Calculated properties

NbFe4Rh (#216) (spin arrangement: tetrahedral) was studied in WC, where its calculated band gap equals 0.00 eV.